Calculated properties

intermetallic Ba₂Pd₃Ga₄Sn (C222, orthorhombic), lanthanum at the barium position (La_Ba), 1/6 substitution / AM05 / DOS near EF (about ±0.4 eV): 0.532 states/eV per atom
Sc4SbTe3 (I4/mmm), neutral Sc interstitial, 32-atom cell / PBEsol / DOS near EF (about ±0.4 eV): 0.748 states/eV per atom
Sn₆Sb₂TeSe₃ (P-1, triclinic), chlorine at the selenium position (Cl_Se) (site 2 of 2), 1/9 substitution / r²SCAN (remark: doubtful: the cells may differ in a second way, such as a distortion that only some of them made, so their differences needn't come from the stated change) / DOS near EF (about ±0.4 eV): 0.346 states/eV per atom
Al₂NP (P-4m2, tetragonal), neutral copper interstitial defect (Cuᵢ), calculated in a cell of 32 atoms / optB88-vdW / DOS near EF (about ±0.4 eV): 0.077 states/eV per atom
intermetallic Zr₃MoRh₂ (P4/mmm, tetragonal), neutral vacant rhodium site (Va_Rh), calculated in a cell of 24 atoms / rVV10 / DOS near EF (about ±0.4 eV): 0.814 states/eV per atom
zirconium tungsten molybdenum sulfide (Zr₂WMoS₈) (Pmm2, orthorhombic), selenium at the sulfur position (Se_S) (next to 2 Mo and 1 Zr), 1/16 substitution / rVV10 / DOS near EF (about ±0.4 eV): 0.594 states/eV per atom
Sr2Zn2InGa5 (C2) / LDA / DOS near EF (about ±0.4 eV): 0.329 states/eV per atom
intermetallic RuPt₂CuAl₈ (P422, tetragonal), iron at the platinum position (Fe_Pt) (next to 8 Al and 2 Cu), 1/8 substitution / HSE06 (remark: doubtful: the cells may differ in a second way, such as a distortion that only some of them made, so their differences needn't come from the stated change) / DOS near EF (about ±0.4 eV): 0.291 states/eV per atom
HfZrMo2Si2 (Pmn21) / r²SCAN / DOS near EF (about ±0.4 eV): 0.424 states/eV per atom / mixing energy relative to HfMoSi and ZrMoSi in the Pnma structure: 0.947 meV atom⁻¹
CaCo5Zn7 (C2) / HSEsol / DOS near EF (about ±0.4 eV): 0.270 states/eV per atom / spin polarisation in the vicinity of the Fermi level: 3.53 % / largest atomic spin magnetic moment: 2.053 μB
intermetallic TiNbCo₄ (C2/m, monoclinic) / HSE12s / DOS near EF (about ±0.4 eV): 0.722 states/eV per atom
TaSi3C4 (Amm2), neutral Ta vacancy, 32-atom cell / r²SCAN+SOC / DOS near EF (about ±0.4 eV): 0.083 states/eV per atom
Y2MnPt3Ga4 (P-4m2), neutral Ga-on-Pt antisite (5-fold site), 30-atom cell / SOGGA / DOS near EF (about ±0.4 eV): 0.545 states/eV per atom / spin polarisation in the vicinity of the Fermi level: -9.61 % / total magnetic moment per cell: 7.892 μB / largest atomic spin magnetic moment: 2.950 μB
chromium platinum palladium phosphide (CrPt₄PdP) (P4/mmm, tetragonal), neutral vacant palladium site (Va_Pd), calculated in a cell of 28 atoms / PBEsol / DOS near EF (about ±0.4 eV): 0.734 states/eV per atom / spin polarisation in the vicinity of the Fermi level: 69.14 % / total magnetic moment per cell: 12.57 μB / largest atomic spin magnetic moment: 2.981 μB
intermetallic BaCaPtAl (R3m, rhombohedral) / MS-B86bl / DOS near EF (about ±0.4 eV): 0.879 states/eV per atom
intermetallic Y₅Ir₂ (P-1, triclinic), palladium at the iridium position (Pd_Ir), 1/8 substitution / r²SCAN / DOS near EF (about ±0.4 eV): 0.975 states/eV per atom
intermetallic Ca₂Ag₂Zn (C2/m, monoclinic) / HSE06 / DOS near EF (about ±0.4 eV): 0.438 states/eV per atom
Rh14CuAl (P4/mmm) / PBEsol / DOS near EF (about ±0.4 eV): 1.276 states/eV per atom
hafnium titanium nitride (Hf₃Ti₂N₅) (I4/mmm, tetragonal), tantalum at the hafnium position (Ta_Hf) (site 2 of 2), 1/15 substitution / r²SCAN+rVV10 / DOS near EF (about ±0.4 eV): 0.381 states/eV per atom
intermetallic ZrCd₃ (Pm-3m, cubic) / LDA / DOS near EF (about ±0.4 eV): 0.769 states/eV per atom
intermetallic CaLa₂Ni₄Ga₂ (C2/m, monoclinic) / r²SCAN+SOC / DOS near EF (about ±0.4 eV): 0.611 states/eV per atom
scandium tin oxide (Sc₆Sn₂O) (P-3m1, trigonal) / r²SCAN / DOS near EF (about ±0.4 eV): 1.038 states/eV per atom
strontium ruthenium phosphide (SrRu₂P₂) (I4/mmm, tetragonal), neutral ruthenium antisite on the phosphorus site (Ru_P), calculated in a cell of 25 atoms / r²SCAN+SOC / DOS near EF (about ±0.4 eV): 0.599 states/eV per atom
lanthanum yttrium bismuth antimonide (La₃YBiSb₃) (Amm2, orthorhombic) / PBEsol / DOS near EF (about ±0.4 eV): 0.201 states/eV per atom / mixing energy relative to La₃YSb₄ and La₃YBi₄ in the Cmmm structure: -0.033 meV atom⁻¹